Calculated properties

Cu2HgSiTe3Se in Cm by DFT (r2SCAN) -> bulk modulus B0 56 GPa
SrSn3Se4 in R-3m by DFT (r2SCAN) -> bulk modulus B0 51 GPa